Simulation summary

La₂Th (P6₃mc, hexagonal)
functional: r2SCAN
V/N: 35.3 Å^3/atom

rutile SnO₂
functional: r²SCAN+rVV10
net magnetic moment μ: 0.00 μB per atom

LuCuB₄ (Cmmm, orthorhombic)
functional: r2SCAN
net magnetic moment μ: 0.00 μB per atom

Li2SrCd2 (I4/mmm)
functional: r²SCAN+rVV10, for the best-conducting or the mean polarisation
Epl of the lowest plasmon mode (best-conducting or average polarization): 7.13 eV

Rb2PbSb4Te8 (P2/m)
functional: r²SCAN+rVV10
D_calc: 5.82 g/cm³
energy relative to competing phases: 20 meV atom⁻¹
cohesive energy of the solid: 2.81 eV per atom

AgAuAl₂Se₄ (I4̄, tetragonal)
functional: r2SCAN
net magnetic moment μ: 0.00 μB per atom

Co₃NbO₆ (R3, rhombohedral)
functional: r²SCAN+rVV10
D_calc: 6.12 g/cm³
cohesive energy of the solid: 5.67 eV per atom

PbSeF6 (R-3)
functional: r2SCAN
E_form: -1.99 eV per atom

Th₂Pb (I4/mcm, tetragonal)
functional: r2SCAN
D_calc: 11.54 g/cm³
energy relative to competing phases: 16 meV atom⁻¹
cohesive energy of the solid: 5.26 eV per atom
D(EF): 0.72 per eV per atom

KNa₂BP₂ (I4/mmm, tetragonal)
functional: r2SCAN
E_form: -0.48 eV per atom

SrSn₃S₄ (R3m, rhombohedral)
functional: r2SCAN
E_form: -0.95 eV per atom

CaPt (P6₃/mmc, hexagonal)
functional: PBEsol with the coupling to phonons
Sommerfeld coefficient: 1.98 mJ/(mol K²)

PtSnS (Pca2₁, orthorhombic)
functional: r2SCAN
largest principal effective mass of holes: 0.76 m0
splitting between the top two valence bands at the VBM: 0.71 eV
minimum energy separation to the next conduction band for states near the CBM: 0.26 eV
minimum splitting between the top two valence bands near the VBM: 0.18 eV
average effective mass of the heavier carrier: 0.50 m0

TaSiAs (P4/nmm, tetragonal)
functional: PBEsol
ratio of the resistivity along the least conductive direction to that along the most conductive: 1.16
smallest principal value of the phonon-limited resistivity tensor at 300 K: 34.32 μΩ-cm
ρ(300 K) for 8 nm × 8 nm wire: 54.3 μΩ-cm
Drude transport lifetime τtr at T = 300 K: 17.6 fs
ħω_p (PBEsol): 2.71 eV
phonon-limited electrical resistivity at 77 K from the Ziman formula: 5.21 μΩ-cm

ThBiPo (P4/nmm, tetragonal)
functional: phonons alone in PBEsol, at 300 K
electron λ_mfp(300 K): 9.7 nm

Ti6PdSb (Pm-3)
functional: PBEsol with the coupling to phonons
Sommerfeld coefficient: 27.07 mJ/(mol K²)

Ru2Al2Si (I4/mmm)
functional: r2SCAN
D_calc: 7.20 g/cm³
energy relative to competing phases: 80 meV atom⁻¹
cohesive energy of the solid: 5.56 eV per atom
D(EF): 0.13 per eV per atom

CaTl₂In (P4/mmm, tetragonal)
functional: r2SCAN
E_form: -0.32 eV per atom

LaBiO4 (C2/c), temperature: 300
functional: Boltzmann equation in PET-MAD, on a structure that the potential relaxed and DFT didn't
directionally averaged lattice contribution to the thermal conductivity at 300 K (MLFF + BTE): 3.95 W m-1 K-1
MLIP-BTE lattice thermal conductivity κL in the best-conducting direction at 300 K: 4.72 W m-1 K-1
Boltzmann-transport lattice thermal conductivity κl along the poorest-conducting direction at 300 K from a machine-learned force field: 3.39 W m-1 K-1
κL anisotropy (max/min) at 300 K from the phonon BTE with an ML potential: 1.39
Tr(κL)/3 of the isotope-pure crystal at 300 K from the phonon Boltzmann equation with an ML interatomic potential: 3.95 W m-1 K-1
phonon ⟨Γ/ω⟩ at 300 K (MLIP, BTE): 3.1 %

ZrSnF₆ (P2/c, monoclinic)
functional: r²SCAN+rVV10
remark: without LO-TO splitting
highest phonon wavenumber at q = 0 (without LO–TO splitting): 556 cm-1

LiHg₂In₂ (I4/mmm, tetragonal), spin polarization neglected
functional: r2SCAN
E_form: -0.13 eV per atom

Mg₃Ni₂AuH₃ (Pmmm, orthorhombic)
functional: PBE
E_form: -0.29 eV per atom

Sn2SeS (Pmn21)
functional: HSE06
calculated minimum direct band gap: 1.40 eV

Ta₄VC₅ (I4/m, tetragonal)
functional: time-dependent LDA
main EELS peak energy (TDDFT): 26.0 eV

ZrTi₃Hg₅ (I4mm, tetragonal)
functional: r²SCAN+rVV10
remark: the magnetic order is undecided
net magnetic moment μ: 0.00 μB per atom

Ba₃Nd₂Y₂O₉ (R32, rhombohedral)
functional: r2SCAN
remark: without LO-TO splitting
highest phonon wavenumber at q = 0 (without LO–TO splitting): 633 cm-1

CaMgP2 (R-3m)
functional: r2SCAN
V/N: 20.6 Å^3/atom

Y₂Mg₂Zn (I4/mmm, tetragonal)
functional: r2SCAN
width of the hyperbolic energy window: 0.00 eV
L* value: 85
plasma energy (minimum over polarisation directions): 3.10 eV

AgBe₂InTe₄ (I4̄, tetragonal)
functional: r2SCAN
E_form: -0.39 eV per atom

RaBe₂S₃ (Cmcm, orthorhombic)
functional: r2SCAN
D_calc: 4.48 g/cm³
energy relative to competing phases: -20 meV atom⁻¹
cohesive energy of the solid: 4.58 eV per atom

Cs₃BiTeO₆ (R3m, rhombohedral)
functional: HSE06
E_form: -1.17 eV per atom

KBiCo2O6 (P312)
functional: r²SCAN+rVV10
highest zone-centre vibrational wavenumber excluding the longitudinal-optical (LO) shift: 627 cm-1
position of the strongest Raman peak: 505 cm-1
absolute Raman efficiency of the dominant line at wavenumbers greater than 50 cm⁻¹: 13773.5 10⁻⁹ per cm and steradian
total Raman efficiency S_tot for shifts above 50 cm⁻¹ without LO lines: 21342.2 10⁻⁹ per cm and steradian
integrated intensity of the strongest Raman peak relative to the total above 50 cm⁻¹ (LO modes excluded): 65 %